DFT results

Crystal	Symmetry	System	Method	Mean distance to the nearest neighbour [Å]	Distance between the film's outermost nuclei [Å]	Shortest distance between two atoms [Å]
La2NiGa6	Fm-3m	(110) surface, 6.2 Å film	DFT-r2SCAN	2.592	5.687	2.316
tetragonal YMg5	P4/mmm	(101)-oriented surface, 10.0 Å film	DFT-r2SCAN	3.099	8.913	2.995
monoclinic Pd6Ca2Sb	C2/m	(001)-oriented surface, 12.1 Å film	DFT-r2SCAN	2.664	9.881	2.555
Hf3N	P6322	(11-20) surface, 11.0 Å film	DFT-r2SCAN	2.185	9.813	2.069